Computed values

Formula  Symmetry  Case  Functional  Substitution energy E$_{sub}$ [eV]
Ca$_2$Al$_2$O$_5$ (dicalcium aluminate)  Ima2  substitutional Zr on the Ca site, 1 in every 8 substituted  GGA-PBEsol  3.43
intermetallic Zr$_6$CuBi$_2$  P31m  substitutional As on the Bi site, 1 in every 6 substituted  HSE  -1.39
ordered Hf$_{0.25}$Zr$_{0.25}$Ti$_{0.5}$N  P4/mmm  substitutional Mo on the Ti site, 1 in every 8 substituted  SevenNet-l3i5 (machine-learned potential)  2.98
ordered Sn$_{0.5}$Ge$_{0.5}$S$_{0.25}$Se$_{1.75}$  P1  substitutional In on the Ge site (next to 6 Se), 1 in every 4 substituted  r²SCAN+D3(BJ)  -0.55
CaY2ZrO6  R3  La substituting for Y (site 2 of 2), 1 in 8  DFT-LDA  0.51
Al$_6$Ge$_5$ (aluminum germanide)  R$\bar{3}$c  substitutional Ru on the Al site, 1 in every 24 substituted  GGA-PBEsol  0.73
Hf3Ge2  P4/mbm  Pt substituting for Ge, 1 in 12  SevenNet-l3i5 (machine-learned potential)  -0.30
ordered In$_{0.5}$Ga$_{0.5}$P  P$\bar{4}$m2  substitutional Sn on the Ga site (site 3 of 3), 1 in every 8 substituted  HSE  1.90